| crystal | space group | theory | result |
|---|---|---|---|
| Ba2Cl2Te | #164 | r2SCAN+rVV10 | distance to the next valence band 0.00 eV |
| Ag2Br8MnRb | #2 | r2SCAN+U+rVV10 | volume 29.5 Å³ per atom |
| RbLaF4 | Pnma | r²SCAN | mean Bader charge (Rb) 0.90 e; mean Bader charge (La) 2.37 e; mean Bader charge (F) -0.82 e |
| Nb6PdPt | #200 | r²SCAN | reflectance (450 nm) 65 %; reflectance (550 nm) 66 %; reflectance (633 nm) 65 %; reflectance (650 nm) 65 % |